DFT results

Q: What does r2SCAN meta-GGA give for Mn2CoSn (Imm2)?
A: The elongation of the Wulff polyhedron is 1.05, the flatness of the equilibrium crystal shape is 1.05, the average surface energy γ_avg of the Wulff particle is 1.07 J/m2, the E_f of a 5 nm nanoparticle is 0.106 eV per atom and the sphericity of the Wulff shape is 0.90.

Task: estimate the r2SCAN+rVV10 result for Mg3ZnN (Pm-3m).
Answer: elongation of the Wulff polyhedron 1, flatness of the equilibrium crystal shape 1, surface area fraction of the dominant form on the equilibrium crystal shape 72 %, average surface energy γ_avg of the Wulff particle 1.04 J/m2 and E_f of a 5 nm nanoparticle -0.258 eV per atom

Q: What does r2SCAN meta-GGA give for Sc5SbSe4 (Immm)?
A: The elongation of the Wulff polyhedron is 1.12, the flatness of the equilibrium crystal shape is 1, the surface area fraction of the dominant form on the equilibrium crystal shape is 69 %, the average surface energy γ_avg of the Wulff particle is 0.47 J/m2, the E_f of a 5 nm nanoparticle is -1.561 eV per atom and the sphericity of the Wulff shape is 0.80.

Task: estimate the r2SCAN+rVV10 result for Sc5Te6 (C2/m).
Answer: elongation of the Wulff polyhedron 1.01, flatness of the equilibrium crystal shape 1.01, surface area fraction of the dominant form on the equilibrium crystal shape 61 %, average surface energy γ_avg of the Wulff particle 0.53 J/m2, E_f of a 5 nm nanoparticle -1.286 eV per atom and sphericity of the Wulff shape 0.83

Q: What does r2SCAN meta-GGA give for x-Ca2SiO4?
A: The elongation of the Wulff polyhedron is 1.07, the flatness of the equilibrium crystal shape is 1.1, the surface area fraction of the dominant form on the equilibrium crystal shape is 25 %, the average surface energy γ_avg of the Wulff particle is 1.02 J/m2, the E_f of a 5 nm nanoparticle is -3.195 eV per atom and the sphericity of the Wulff shape is 0.93.

Task: estimate the r2SCAN+rVV10 result for LiMg2AlTeSe3 (P-3m1).
Answer: elongation of the Wulff polyhedron 1, flatness of the equilibrium crystal shape 4.25, surface area fraction of the dominant form on the equilibrium crystal shape 68 %, average surface energy γ_avg of the Wulff particle 0.25 J/m2, E_f of a 5 nm nanoparticle -1.142 eV per atom and sphericity of the Wulff shape 0.63

Task: estimate the r2SCAN+rVV10 result for La3AsTe3 (Pnma).
Answer: elongation of the Wulff polyhedron 1.04, flatness of the equilibrium crystal shape 1.24, surface area fraction of the dominant form on the equilibrium crystal shape 22 %, average surface energy γ_avg of the Wulff particle 0.69 J/m2, E_f of a 5 nm nanoparticle -1.597 eV per atom and sphericity of the Wulff shape 0.94

Task: estimate the r2SCAN+rVV10 result for La3Zn22 (I41/amd).
Answer: elongation of the Wulff polyhedron 1.02, flatness of the equilibrium crystal shape 1, surface area fraction of the dominant form on the equilibrium crystal shape 20 %, average surface energy γ_avg of the Wulff particle 1.43 J/m2, E_f of a 5 nm nanoparticle -0.134 eV per atom and sphericity of the Wulff shape 0.98

Q: What does r2SCAN meta-GGA give for Zr3Ta6PbSnC7 (P3m1)?
A: The elongation of the Wulff polyhedron is 1, the flatness of the equilibrium crystal shape is 1.2, the average surface energy γ_avg of the Wulff particle is 1.74 J/m2, the E_f of a 5 nm nanoparticle is -0.483 eV per atom and the sphericity of the Wulff shape is 0.87.

Task: estimate the r2SCAN+rVV10 result for Sc7In3S12 (P21/m).
Answer: elongation of the Wulff polyhedron 1.03, flatness of the equilibrium crystal shape 2.93, surface area fraction of the dominant form on the equilibrium crystal shape 57 %, average surface energy γ_avg of the Wulff particle 0.41 J/m2, E_f of a 5 nm nanoparticle -1.742 eV per atom and sphericity of the Wulff shape 0.73

Q: What does r2SCAN meta-GGA give for Mn2Fe3Al4 (P-3m1)?
A: The elongation of the Wulff polyhedron is 1, the flatness of the equilibrium crystal shape is 1.04, the surface area fraction of the dominant form on the equilibrium crystal shape is 38 %, the average surface energy γ_avg of the Wulff particle is 1.78 J/m2, the E_f of a 5 nm nanoparticle is -0.043 eV per atom and the sphericity of the Wulff shape is 0.95.

Q: What does r2SCAN+rVV10 give for CsRbNi18In16Sb4 (R3m)?
A: The elongation of the Wulff polyhedron is 1, the flatness of the equilibrium crystal shape is 8.6, the surface area fraction of the dominant form on the equilibrium crystal shape is 82 %, the average surface energy γ_avg of the Wulff particle is 0.32 J/m2 and the sphericity of the Wulff shape is 0.47.

Task: estimate the r2SCAN meta-GGA result for RbMo2O4 (P21/m).
Answer: elongation of the Wulff polyhedron 1.05, flatness of the equilibrium crystal shape 3.03, surface area fraction of the dominant form on the equilibrium crystal shape 58 %, average surface energy γ_avg of the Wulff particle 0.69 J/m2, E_f of a 5 nm nanoparticle -1.958 eV per atom and sphericity of the Wulff shape 0.75

Task: estimate the r2SCAN meta-GGA result for CaEr2S4 (Pnma).
Answer: elongation of the Wulff polyhedron 1.04, flatness of the equilibrium crystal shape 1.37, surface area fraction of the dominant form on the equilibrium crystal shape 46 %, average surface energy γ_avg of the Wulff particle 0.66 J/m2, E_f of a 5 nm nanoparticle -2.301 eV per atom and sphericity of the Wulff shape 0.87

Task: estimate the r2SCAN+rVV10 result for Cs3PbCl7 (P4/mbm).
Answer: elongation of the Wulff polyhedron 1.7, flatness of the equilibrium crystal shape 1, surface area fraction of the dominant form on the equilibrium crystal shape 49 %, average surface energy γ_avg of the Wulff particle 0.18 J/m2, E_f of a 5 nm nanoparticle -1.712 eV per atom and sphericity of the Wulff shape 0.90

Task: estimate the r2SCAN meta-GGA result for Sc6SbSe3 (P21/m).
Answer: elongation of the Wulff polyhedron 1.03, flatness of the equilibrium crystal shape 1.06, surface area fraction of the dominant form on the equilibrium crystal shape 19 %, average surface energy γ_avg of the Wulff particle 0.85 J/m2, E_f of a 5 nm nanoparticle -1.124 eV per atom and sphericity of the Wulff shape 0.93

Q: What does r2SCAN+rVV10 give for Cs4In3AlSi2P8 (C2)?
A: The elongation of the Wulff polyhedron is 1.03.

Q: What does r2SCAN+rVV10 give for SnSb2Te (R3m)?
A: The elongation of the Wulff polyhedron is 1.

Task: estimate the r2SCAN+rVV10 result for NaLi2Ti8Ga7Al2 (Cmcm).
Answer: elongation of the Wulff polyhedron 1, flatness of the equilibrium crystal shape 6.24, surface area fraction of the dominant form on the equilibrium crystal shape 76 %, average surface energy γ_avg of the Wulff particle 0.55 J/m2 and E_f of a 5 nm nanoparticle -0.321 eV per atom

Q: What does r2SCAN meta-GGA give for NaIr5Zn2Al2As (P4/nmm)?
A: The elongation of the Wulff polyhedron is 1, the flatness of the equilibrium crystal shape is 5.84, the surface area fraction of the dominant form on the equilibrium crystal shape is 75 %, the average surface energy γ_avg of the Wulff particle is 0.56 J/m2, the E_f of a 5 nm nanoparticle is -0.327 eV per atom and the sphericity of the Wulff shape is 0.57.

Task: estimate the r2SCAN+rVV10 result for AgTa3V2O13 (Cm).
Answer: elongation of the Wulff polyhedron 1

Task: estimate the r2SCAN+rVV10 result for CsAsSeS5 (P21/m).
Answer: elongation of the Wulff polyhedron 1.12, flatness of the equilibrium crystal shape 1.31, surface area fraction of the dominant form on the equilibrium crystal shape 21 %, average surface energy γ_avg of the Wulff particle 0.16 J/m2, E_f of a 5 nm nanoparticle -0.345 eV per atom and sphericity of the Wulff shape 0.91

Task: estimate the r2SCAN+rVV10 result for K3Rh9In3Sn8 (Pmm2).
Answer: elongation of the Wulff polyhedron 1.04, flatness of the equilibrium crystal shape 4.84, surface area fraction of the dominant form on the equilibrium crystal shape 70 %, average surface energy γ_avg of the Wulff particle 0.30 J/m2, E_f of a 5 nm nanoparticle -0.275 eV per atom and sphericity of the Wulff shape 0.61

Q: What does r2SCAN+rVV10 give for CrGeTe3 (R-3)?
A: The elongation of the Wulff polyhedron is 1, the flatness of the equilibrium crystal shape is 3.77, the surface area fraction of the dominant form on the equilibrium crystal shape is 59 %, the average surface energy γ_avg of the Wulff particle is 0.33 J/m2, the E_f of a 5 nm nanoparticle is -0.204 eV per atom and the sphericity of the Wulff shape is 0.71.

Q: What does r2SCAN meta-GGA give for Hf5PbSnB8 (P-6m2)?
A: The elongation of the Wulff polyhedron is 1, the flatness of the equilibrium crystal shape is 8.69, the surface area fraction of the dominant form on the equilibrium crystal shape is 83 %, the average surface energy γ_avg of the Wulff particle is 0.72 J/m2 and the sphericity of the Wulff shape is 0.47.

Task: estimate the r2SCAN meta-GGA result for Sc8InSe6S6 (Pm).
Answer: elongation of the Wulff polyhedron 1.11, flatness of the equilibrium crystal shape 5.72, surface area fraction of the dominant form on the equilibrium crystal shape 74 %, average surface energy γ_avg of the Wulff particle 0.18 J/m2, E_f of a 5 nm nanoparticle -1.894 eV per atom and sphericity of the Wulff shape 0.54

Q: What does r2SCAN meta-GGA give for ScIrO4 (P21/c)?
A: The elongation of the Wulff polyhedron is 1.15, the flatness of the equilibrium crystal shape is 1.14, the surface area fraction of the dominant form on the equilibrium crystal shape is 22 %, the average surface energy γ_avg of the Wulff particle is 1.40 J/m2, the E_f of a 5 nm nanoparticle is -1.929 eV per atom and the sphericity of the Wulff shape is 0.92.

Q: What does r2SCAN meta-GGA give for Ca2Ni2O5 (Pbam)?
A: The elongation of the Wulff polyhedron is 1.04, the flatness of the equilibrium crystal shape is 1.2, the average surface energy γ_avg of the Wulff particle is 1.09 J/m2 and the E_f of a 5 nm nanoparticle is -1.893 eV per atom.

Q: What does r2SCAN+rVV10 give for Ba3SiO5 (I4/mcm)?
A: The elongation of the Wulff polyhedron is 1.08, the flatness of the equilibrium crystal shape is 1, the surface area fraction of the dominant form on the equilibrium crystal shape is 49 %, the average surface energy γ_avg of the Wulff particle is 0.97 J/m2, the E_f of a 5 nm nanoparticle is -3.101 eV per atom and the sphericity of the Wulff shape is 0.93.

Task: estimate the r2SCAN meta-GGA result for Sc4TeS2 (Cmcm).
Answer: elongation of the Wulff polyhedron 1.17, flatness of the equilibrium crystal shape 1.06, surface area fraction of the dominant form on the equilibrium crystal shape 57 %, average surface energy γ_avg of the Wulff particle 0.79 J/m2, E_f of a 5 nm nanoparticle -1.449 eV per atom and sphericity of the Wulff shape 0.88

Task: estimate the r2SCAN meta-GGA result for MgZr4N5 (I4/m).
Answer: elongation of the Wulff polyhedron 1.01, flatness of the equilibrium crystal shape 1, average surface energy γ_avg of the Wulff particle 1.55 J/m2, E_f of a 5 nm nanoparticle -1.658 eV per atom and sphericity of the Wulff shape 0.81

Task: estimate the r2SCAN meta-GGA result for Y2CoIn (Cmcm).
Answer: elongation of the Wulff polyhedron 1.04, flatness of the equilibrium crystal shape 1.07, surface area fraction of the dominant form on the equilibrium crystal shape 27 %, average surface energy γ_avg of the Wulff particle 1.16 J/m2, E_f of a 5 nm nanoparticle -0.141 eV per atom and sphericity of the Wulff shape 0.95